LAK run on monoclinic intermetallic AgPtAu (#15) (remark: doubtful: it includes the strain energy of another functional's geometry) finished: formation energy referenced to the C2/c phases of Ag2Au and Pt2Au = -27.71 meV per atom